Computed values

r2SCAN+rVV10 gives AlMeCl2 adsorbed on Ru(0001), with a full layer of H in fcc hollows (not dissociated, surface concentration 0.99E14 cm-2) a shortest adsorbate–surface Al–Ru distance of 3.00 angstrom, a largest Al-Cl bond length change upon adsorption of 0.055 angstrom, a largest Al-C bond length change upon adsorption of 0.017 angstrom and a largest C-H bond length change upon adsorption of 0.005 angstrom.